Computed values

MACE-MPA-0 (machine-learned potential) predicts that triclinic Mg$_{4}$SnGeSi$_{2}$N$_{8}$ (P1, No. 1) (uniaxially strained by -1% along [001]) has an energy relative to the unstrained cell of 0.656 meV/atom and a uniaxial stress, positive in tension of -1.813 GPa.

PET-OMat-S (machine-learned potential) gives hexagonal W$_{3}$TlO$_{9}$ (P6mm, No. 183) ((10$\bar{1}$0)-plane biaxial strain: -2.4%) an energy relative to the unstrained cell of 23.61 meV/atom and a mean in-plane stress, positive in tension of -11.24 GPa.

PET-OMat-S (machine-learned potential) predicts that InGaAl4Sb6 (indium gallium aluminum antimonide) (#156) (biaxially strained by +1.6% in the (0001) plane, cell otherwise fixed) has an energy relative to the unstrained cell of 5.273 meV/atom and a mean in-plane stress, positive in tension of 1.645 GPa.

PET-OMat-S+D3(BJ) (machine-learned potential) gives orthorhombic HfGe$_{2}$TiO$_{8}$ (Pmm2, No. 25) (uniaxially strained by +1% along [010]) an energy relative to the unstrained cell of 0.572 meV/atom and a uniaxial stress, positive in tension of 1.662 GPa.

PET-OMat-S (machine-learned potential) gives tetragonal Ba$_{2}$SrCaTi$_{4}$O$_{12}$ (I4/mmm, No. 139) ((110)-plane biaxial strain: -2%) an energy relative to the unstrained cell of 10.41 meV/atom and a mean in-plane stress, positive in tension of -6.894 GPa.

PET-OMAD-S (machine-learned potential) predicts that trigonal WMoN$_{2}$ (P$\bar{3}$m1, No. 164) ((11$\bar{2}$0)-plane biaxial strain: +2%) has an energy relative to the unstrained cell of 16.39 meV/atom and a mean in-plane stress, positive in tension of 13.31 GPa.

PET-MAD-S 1.6 (machine-learned potential) gives ZrScInC (P-6m2) (-3% biaxial strain in the (10-10) plane) an energy relative to the unstrained cell of 23.07 meV/atom and a mean in-plane stress, positive in tension of -7.004 GPa.

MACE-MPA-0 (machine-learned potential) gives orthorhombic CaCdAsI (Pmm2, No. 25) (+3% [001] uniaxial strain, lateral dimensions fixed) an energy relative to the unstrained cell of 3.194 meV/atom and a uniaxial stress, positive in tension of 0.886 GPa.

EAM (force field) predicts that tetragonal Fe$_{2}$CoNi (P4/mmm, No. 123) (+1% [001] uniaxial strain, lateral dimensions fixed) (remark: doubtful: it relaxed to a cell whose proportions differ from the given one's by over 8%) has an energy relative to the unstrained cell of 0.641 meV/atom and a uniaxial stress, positive in tension of 1.781 GPa.

CHGNet 0.3.0 (machine-learned potential) predicts that cubic perovskite silver tantalate (ε$_{biax}$ = -3% in the (001) plane, all other strains zero) has an energy relative to the unstrained cell of 38.85 meV/atom and a mean in-plane stress, positive in tension of -17.70 GPa.

DFT-PBE predicts that PbTiSb2 (lead titanium antimonide) (#160) (-1.2% strain applied along the [0001] axis) has an energy relative to the unstrained cell of 0.273 meV/atom and a uniaxial stress, positive in tension of -0.167 GPa.

DFT-PBEsol predicts that tetragonal Sr$_{2}$HfTiO$_{6}$ (P4/mmm, No. 123) (ε$_{biax}$ = +3% in the (001) plane, all other strains zero) has an energy relative to the unstrained cell of 28.51 meV/atom and a mean in-plane stress, positive in tension of 11.23 GPa.

rigid-ion Morse (force field) predicts that anatase-type zirconia (uniaxially strained by -0.75% along [001]) has an energy relative to the unstrained cell of 0.454 meV/atom and a uniaxial stress, positive in tension of -1.362 GPa.

SevenNet-0 (machine-learned potential) gives orthorhombic WMo$_{2}$Si$_{6}$ (C222, No. 21) ((010)-plane biaxial strain: -0.75%) an energy relative to the unstrained cell of 1.016 meV/atom and a mean in-plane stress, positive in tension of -1.588 GPa.

DFT-PBE predicts that trigonal Ga$_{3}$Al$_{3}$As$_{5}$Sb (P3m1, No. 156) (ε$_{biax}$ = +3% in the (10$\bar{1}$0) plane, all other strains zero) has an energy relative to the unstrained cell of 18.48 meV/atom and a mean in-plane stress, positive in tension of 3.820 GPa.

SevenNet-l3i5 (machine-learned potential) gives TiIr3O8 (C2/m) (+3.6% uniaxial strain along [010], other dimensions held) an energy relative to the unstrained cell of 19.60 meV/atom and a uniaxial stress, positive in tension of 15.92 GPa.

PET-OMat-S (machine-learned potential) predicts that rock-salt TiN (Fm-3m) (+1.5% biaxial strain in the (001) plane, other dimensions held) has an energy relative to the unstrained cell of 8.862 meV/atom and a mean in-plane stress, positive in tension of 9.358 GPa.

MACE-MPA-0 (machine-learned potential) predicts that trigonal ScInN$_{2}$ (P3m1, No. 156) ((0001)-plane biaxial strain: +3.6%) has an energy relative to the unstrained cell of 20.43 meV/atom and a mean in-plane stress, positive in tension of 4.625 GPa.

MACE-MPA-0 (machine-learned potential) gives In4Al2N3As3 (Pmm2) (-2% biaxial strain in the (001) plane) (remark: doubtful: it relaxed to a cell whose proportions differ from the given one's by over 8%) an energy relative to the unstrained cell of 2.627 meV/atom and a mean in-plane stress, positive in tension of -1.125 GPa.

DFT-PBEsol predicts that tetragonal Y$_{2}$VPO$_{8}$ (I$\bar{4}$m2, No. 119) ((001)-plane biaxial strain: -3%) has an energy relative to the unstrained cell of 20.00 meV/atom and a mean in-plane stress, positive in tension of -8.688 GPa.

PET-MAD-S 1.6 (machine-learned potential) gives Ta2O5 (Cmmm) (-3.6% biaxial strain in the (001) plane) an energy relative to the unstrained cell of 69.77 meV/atom and a mean in-plane stress, positive in tension of -25.03 GPa.

DFT-PBE predicts that monoclinic Hf$_{3}$Zr$_{3}$Ti$_{2}$O$_{16}$ (C2, No. 5) ((010)-plane biaxial strain: +1%) has an energy relative to the unstrained cell of 2.001 meV/atom and a mean in-plane stress, positive in tension of 2.987 GPa.

vdW-DF-cx gives rhombohedral yttrium orthoaluminate (R$\bar{3}$, No. 148) (ε$_{biax}$ = +1.5% in the (0001) plane, all other strains zero) (remark: doubtful: it includes the strain energy of another functional's geometry) an energy relative to the unstrained cell of 0.143 meV/atom.

DFT-PBEsol gives L10 MnGa (P4/mmm, No. 123) (ε$_{biax}$ = +1.5% in the (001) plane, all other strains zero) (remark: doubtful) an energy relative to the unstrained cell of 6.106 meV/atom.

DFT-PBEsol gives hcp Ag (P63/mmc) (+1.5% biaxial strain in the (11-20) plane) (remark: doubtful) an energy relative to the unstrained cell of 3.073 meV/atom.

GFN1-xTB (tight binding) predicts that RuO2 (P42/mnm) (-1% biaxial strain in the (001) plane) has an energy relative to the unstrained cell of 1.809 meV/atom and a mean in-plane stress, positive in tension of -3.121 GPa.

DFT-PBEsol predicts that double perovskite strontium magnesium tungstate (I4/m, No. 87) (uniaxially strained by +1.6% along [001]) has an energy relative to the unstrained cell of 1.736 meV/atom and a uniaxial stress, positive in tension of 2.929 GPa.

rev-vdW-DF2 predicts that PbTiCSe (R3m) (-1.5% biaxial strain in the (0001) plane) has an energy relative to the unstrained cell of 2.876 meV/atom and a mean in-plane stress, positive in tension of -1.220 GPa.

PBE+D3(BJ) predicts that hexagonal GaBNP (P$\bar{6}$m2, No. 187) ((0001)-plane biaxial strain: -1.2%) has an energy relative to the unstrained cell of 8.107 meV/atom and a mean in-plane stress, positive in tension of -7.340 GPa.

MEAM (force field) gives CaF2-type platinum dialuminide ((001)-plane biaxial strain: -1%) an energy relative to the unstrained cell of -11.16 meV/atom and a mean in-plane stress, positive in tension of 9.217 GPa.

DFT-PBEsol predicts that cubic potassium niobate ((001)-plane biaxial strain: +2%) has an energy relative to the unstrained cell of 13.30 meV/atom and a mean in-plane stress, positive in tension of 8.287 GPa.

MACE-MPA-0 (machine-learned potential) gives orthorhombic TaW (Cmmm, No. 65) (-2.25% [001] uniaxial strain, lateral dimensions fixed) an energy relative to the unstrained cell of 11.83 meV/atom and a uniaxial stress, positive in tension of -10.20 GPa.